First-principles data

Within r²SCAN, Hf impurity at the Σ5 (310)[001] symmetric tilt grain boundary in face-centered cubic Cu (one solute per 0.81 nm² of GB, occupying the Cu site that is most compressed) (remark: this method missed its lab check) is found to have a dopant or impurity segregation energy, bulk Cu substitutional site as zero (negative if trapped) of 0.26 eV.